| Formula | Symmetry | Case | Method | Remark | ²⁹Si Fermi contact term [MHz] | ²⁹Si anisotropic HFCC A_aniso (A∥ = A_iso + 2A_aniso) [MHz] |
|---|---|---|---|---|---|---|
| diamond cubic silicon | No. 227 | Ga–Fe complex (Ga_Si–Fe_i), charge +1, spin 2, about Cs symmetry, nucleus: Si with 3 Si at 2.35 to 2.37 Å, 1 Ga at 2.44 Å and 1 Fe at 2.81 Å, 2.81 Å from the atom with the most spin | PBEsol on HSE06 geometries | the isotropic part lacks core polarization | -8.87 | -0.84 |